First-principles data

DFT-r2SCAN gives an O vacancy decorated with NH near the interface of amorphous La₂O₃ on amorphous SiO₂ (a-La₂O₃ side of interface 1, d = 0.5 Å) (remark: one site in one model; a metastable level in HSE06; the passivant doesn't stay bonded at the defect; includes a wider rearrangement of the stack; involves a charge at which the stack's own anions bond to each other; an unsure charge correction; its depth differs with its charge; the same calculation in HSE06 missed its lab check) a +5/+4 CTL referenced to the VBM of amorphous La₂O₃ of 1.17 eV.